DFT results

potassium tetrafluoroferrate(III) (space group I4_1/a, #88) by r²SCAN+U => maximum magnetic moment on an individual atom 3.91 μB, saturation magnetization 0.00 T, energy gain of the FM state over the most stable alternative spin configuration -4 meV per magnetic atom